DFT results

1. Cu in Fm-3m, No. 225, interstitial-substitutional H-P pair (P on the Cu site), 108-site supercell, 2.39 Å apart, sharing no host neighbours, H beside 5 Cu: r²SCAN change in the relaxation volume on pairing 1.6 Å³, largest displacement of a host atom 0.13 Å, Bader charge of H -0.27 e, shortest H-Cu distance 1.62 Å, Bader charge of P -0.52 e, shortest P-Cu distance 2.38 Å
2. aqueous cleavage of the Si-N bond of Si(OPO(OH)2)(OH)2-NHSiH3 (a cluster model of nitride in phosphoric acid) by water, 3 further explicit waters, in pure water, associative path: PBE0-D3(BJ)/SMD//B3LYP-D4 (remark: this method missed its lab check; ωB97M-V's Si-N barriers are far below those from measured etch rates) Gibbs energy barrier at 25 °C (largest rise from the reactants or any minimum reached first) 40.3 kJ/mol, log10 of the Eyring rate per bond in s⁻¹ (25 °C, in pure water) 5.7
3. second intermediate in the aqueous cleavage of the Si-Si bond of Si(SiH3)(OH)F-SiH3 (a cluster model of silicon) by F⁻, 3 further explicit waters, etchant at 1 mol/L, associative path; at this point: with the bond broken and a new group on the center: B3LYP-D4/C-PCM Si-Si distance (bond to the leaving group) 4.364 Å
4. clean Mo(110), reaction MoO2Br2 → MoO2Br* + Br* at a full inhibitor layer of acetic acid (bound by AcOH → C2H3O* + O* + ½ H2; 3.9 per nm²), less one molecule per cell,, 1.54 nm² cell: optB88-vdW//r²SCAN+rVV10 (remark: not checked against measurements; an unconfirmed saddle) transition-state energy (relative to the separated reactants) -2.17 eV, activation barrier (from the adsorbed state) 0.63 eV